Task: estimate the DFT (r2SCAN) result for Am6O12Zr in R-3.
Answer: nearest-neighbour bond length d(Zr–O) 2.12 Å and nearest-neighbour bond length d(Am–O) 2.24 Å

Q: What does DFT (r2SCAN) give for HfNNiO in P21/m?
A: The nearest-neighbour bond length d(Ni–N) is 1.92 Å and the nearest-neighbour bond length d(Hf–O) is 2.09 Å.

Q: What does DFT (r2SCAN) give for Ca4GaSb in P4/mmm?
A: The nearest-neighbour bond length d(Ca–Ga) is 3.13 Å and the nearest-neighbour bond length d(Ca–Sb) is 3.27 Å.

Task: estimate the r2SCAN+rVV10 result for BaNi4Bi12 in Im-3.
Answer: nearest-neighbour bond length d(Ni–Bi) 2.68 Å and nearest-neighbour bond length d(Ba–Bi) 3.61 Å

Task: estimate the DFT (r2SCAN) result for Tl2MgF8 in C2/m.
Answer: nearest-neighbour bond length d(Mg–F) 1.92 Å and nearest-neighbour bond length d(Tl–F) 2.08 Å

Q: What does r2SCAN+rVV10 give for AuEuLuTe3 in P21/m?
A: The nearest-neighbour bond length d(Au–Te) is 2.78 Å, the nearest-neighbour bond length d(Lu–Te) is 2.98 Å and the nearest-neighbour bond length d(Eu–Te) is 3.25 Å.

Q: What does r2SCAN+rVV10 give for Ca4NSbTe in Cmcm?
A: The nearest-neighbour bond length d(Ca–N) is 2.38 Å, the nearest-neighbour bond length d(Ca–Sb) is 3.18 Å and the nearest-neighbour bond length d(Ca–Te) is 3.22 Å.

Q: What does r2SCAN+rVV10 give for C10H18BrNO4S in P21?
A: The nearest-neighbour bond length d(H–N) is 1.03 Å, the nearest-neighbour bond length d(C–H) is 1.09 Å, the nearest-neighbour bond length d(C–O) is 1.21 Å, the nearest-neighbour bond length d(O–S) is 1.46 Å, the C–C nearest-neighbor distance is 1.50 Å and the nearest-neighbour bond length d(C–Br) is 1.96 Å.

Task: estimate the r2SCAN+rVV10 result for Bi2Cs2NpS6 in C2/m.
Answer: nearest-neighbour bond length d(Np–S) 2.71 Å, nearest-neighbour bond length d(Bi–S) 2.82 Å and nearest-neighbour bond length d(Cs–S) 3.47 Å

Q: What does DFT (r2SCAN) give for K2TaF7 in Pnma?
A: The nearest-neighbour bond length d(Ta–F) is 1.95 Å and the nearest-neighbour bond length d(K–F) is 2.67 Å.

Task: estimate the r2SCAN+rVV10 result for C6H10CuN8O6 in P-1.
Answer: nearest-neighbour bond length d(N–H) 1.02 Å, nearest-neighbour bond length d(C–O) 1.23 Å, nearest-neighbour bond length d(C–N) 1.35 Å and nearest-neighbour bond length d(Cu–N) 1.98 Å

Q: What does DFT (r2SCAN) give for TlSnF7 in P21/c?
A: The nearest-neighbour bond length d(Sn–F) is 1.96 Å and the nearest-neighbour bond length d(Tl–F) is 2.17 Å.